Computed values

| Crystal | Symmetry | Theory | Result |
|---|---|---|---|
| Sc2HfTe4 | C2/m, #12 | r2SCAN+rVV10 | interband imaginary permittivity ε″ at 3 eV 9.6; interband imaginary permittivity ε″ at 5 eV 8.1 |
| La5Ru2Sb | I4/mcm, #140 | r²SCAN | interband imaginary permittivity ε″ at 0.5 eV 86; interband imaginary permittivity ε″ at 0.75 eV 41; interband imaginary permittivity ε″ at 1 eV 24; interband imaginary permittivity ε″ at 1.25 eV 27; interband imaginary permittivity ε″ at 1.5 eV 26; interband imaginary permittivity ε″ at 2 eV 21 |
| Ca2Pt2Sn | C2/c | r²SCAN | interband imaginary permittivity ε″ at 3 eV 9.9; interband imaginary permittivity ε″ at 5 eV 6.9 |
| Ta4Pd2N | Fd-3m, #227 | r²SCAN | interband imaginary permittivity ε″ at 0.5 eV 69; interband imaginary permittivity ε″ at 0.75 eV 50; interband imaginary permittivity ε″ at 1 eV 37; interband imaginary permittivity ε″ at 1.25 eV 31; interband imaginary permittivity ε″ at 1.5 eV 29; interband imaginary permittivity ε″ at 2 eV 24 |
| C40 titanium disilicide | - | r²SCAN | interband imaginary permittivity ε″ at 3 eV 16; interband imaginary permittivity ε″ at 5 eV 22 |
| La3Ni2Pt2Ge4 | Immm, #71 | r²SCAN | interband imaginary permittivity ε″ at 0.5 eV 53; interband imaginary permittivity ε″ at 0.75 eV 39; interband imaginary permittivity ε″ at 1 eV 29; interband imaginary permittivity ε″ at 1.25 eV 22; interband imaginary permittivity ε″ at 1.5 eV 14; interband imaginary permittivity ε″ at 2 eV 11 |
| Cu2PdTe6 | P-31m, #162 | r2SCAN+rVV10 | interband imaginary permittivity ε″ at 3 eV 4.1; interband imaginary permittivity ε″ at 5 eV 4.5 |
| BiPtSe | P213 | r²SCAN | interband imaginary permittivity ε″ at 0.5 eV 70; interband imaginary permittivity ε″ at 0.75 eV 35; interband imaginary permittivity ε″ at 1 eV 16; interband imaginary permittivity ε″ at 1.25 eV 17; interband imaginary permittivity ε″ at 1.5 eV 20; interband imaginary permittivity ε″ at 2 eV 19 |
| SrMg11Pt | C2/m | r²SCAN | interband imaginary permittivity ε″ at 0.5 eV 128; interband imaginary permittivity ε″ at 0.75 eV 70; interband imaginary permittivity ε″ at 1 eV 40; interband imaginary permittivity ε″ at 1.25 eV 29; interband imaginary permittivity ε″ at 1.5 eV 22; interband imaginary permittivity ε″ at 2 eV 13 |
| LaAg12 | I4/mmm, #139 | r²SCAN | interband imaginary permittivity ε″ at 0.5 eV 133; interband imaginary permittivity ε″ at 0.75 eV 96; interband imaginary permittivity ε″ at 1 eV 55; interband imaginary permittivity ε″ at 1.25 eV 30; interband imaginary permittivity ε″ at 1.5 eV 18; interband imaginary permittivity ε″ at 2 eV 11 |
| Y2FeSi | Amm2, #38 | r²SCAN | interband imaginary permittivity ε″ at 0.5 eV 39; interband imaginary permittivity ε″ at 0.75 eV 47; interband imaginary permittivity ε″ at 1 eV 46; interband imaginary permittivity ε″ at 1.25 eV 27; interband imaginary permittivity ε″ at 1.5 eV 21; interband imaginary permittivity ε″ at 2 eV 16 |
| CaAl2 | P63/mmc | r²SCAN | interband imaginary permittivity ε″ at 0.5 eV 5.2; interband imaginary permittivity ε″ at 0.75 eV 1.2; interband imaginary permittivity ε″ at 1 eV 5.5; interband imaginary permittivity ε″ at 1.25 eV 17; interband imaginary permittivity ε″ at 1.5 eV 56; interband imaginary permittivity ε″ at 2 eV 30 |